SiC (F-43m), in shear on (110) along [001], other stresses relaxed; r2SCAN; bond distance r_Si–C (bond with the largest elongation, shear strain 0%): 1.886 Å; bond distance r_Si–C (bond with the largest elongation, shear strain 1.4%): 1.894 Å; bond distance r_Si–C (bond with the largest elongation, shear strain 3.5%): 1.907 Å; bond distance r_Si–C (bond with the largest elongation, shear strain 7%): 1.933 Å; bond distance r_Si–C (bond with the largest elongation, shear strain 10.5%): 1.961 Å; bond distance r_Si–C (bond with the largest elongation, shear strain 14%): 1.995 Å